Na4TlI5 [Immm] was studied in r²SCAN+SOC (remark: doubtful), where its conduction-band effective mass equals 0.68 mₑ.

The (100) surface of CaIrCoSi2 [I-4m2] (5.9 Å film) was studied in PBEsol, where its density of states within about 0.2 eV of the Fermi energy equals 0.774 states/eV per atom.

A neutral O interstitial in Tl$_{4}$ZrTe$_{4}$ [C2/m, no. 12] (27 atoms/cell) was studied in M06-SX, where its computed largest energy gap near the Fermi level equals 1.569 eV and its computed HOMO-LUMO energy gap ΔE$_{HL}$ equals 1.569 eV.

Within rVV10, HfSbSe$_{4}$ [C2/m, no. 12] is found to have a lowest q = 0 optical phonon frequency ν$_{opt}$ (minus sign if imaginary) of 35.44 cm⁻¹.

Within MACE-MPA-0 (machine-learned potential), a neutral Cl vacancy in LuH2O2Cl [P21/m] (24-atom cell, from the pure elements) is found to have a formation enthalpy of 2.6 eV.

ZrMo$_{2}$VS$_{8}$ [Pmm2, no. 25] was studied in rVV10, where its density of states within about 0.4 eV of the Fermi energy equals 0.579 states/eV per atom.

ScNbGe(001) [P4/nmm, no. 129] (7.4 Å thin film) was studied in r²SCAN, where its computed energy gap equals 0.0 eV.

Ag$_{2}$Cu$_{3}$ [P4$_{2}$/m, no. 84] was studied in HSE06, where its density of states within about 0.4 eV of the Fermi energy equals 0.229 states/eV per atom.

A neutral Ti antisite on the Ta site (site 2 of 3) in Ta$_{2}$TiC$_{3}$ [Pmmm, no. 47] (48 atoms/cell) was studied in HSE06, where its density of states within about 0.4 eV of the Fermi energy equals 0.253 states/eV per atom.

A Hf atom occupying an Al lattice site in rhombohedral lanthanum aluminate [R$\bar{3}$c, no. 167] (1/8 substitution) was studied in HSE06 (remark: doubtful: it includes the strain energy of another functional's geometry), where its substitution energy equals 1.9 eV.

Within rVV10, YScAgCu [P4mm, no. 99] is found to have a density of states within about 0.4 eV of the Fermi energy of 0.901 states/eV per atom.

Within r²SCAN, FePdNi$_{4}$(100) [C2/m, no. 12] (3.8 Å thin film) is found to have a work function Φ of 4.2 eV.